{"formula": "CaF2", "sg": "No. 225", "case": "sodium-hydrogen pair (Na_Ca–H_i), charge state 0, C_2v symmetry", "xc": "DFT-r2SCAN", "interatomic distance d_H–F from the defect H, averaged over 2 adjacent F atoms [Å]": 1.132, "H...F separation between the hydrogen of the defect and the closest acceptor it points towards [Å]": 1.132, "Na–H bond length at the defect [Å]": 2.171, "total magnetic moment (spin contribution) [μ_B]": 0}